Compound & Case & Functional & Remark & Apparent reaction barrier measured from the isolated neutral dangling bond and gaseous HF [eV] \\
\hline
In dangling bond (back-bonded to two P and one O) near the Al2O3/In-terminated InP(001) interface & 0.4 Å into the InP from interface 2, the lower cation-terminated (001) face of InP against Al2O3, total charge 0, reaction: among the atoms of In• + HF, a step that breaks In-O, In-O, Al-O and O-H and forms In-O, In-O, In-O and O-H & r²SCAN+rVV10 & one path at one site in one model; a more direct path may be much lower; not checked against measurements & 0.15 \\
a Si dangling bond (backed by two O and one Si) near the interface of SiO2 on Si(110) & 1.4 Å into the amorphous SiO2 from interface 1, total charge 0, reaction: Si• + HF → Si-F + H & r²SCAN & one path at one site in one model; the released atom ends up bonded, not free; more than one step, with one saddle converged; not checked against measurements & 0.01 \\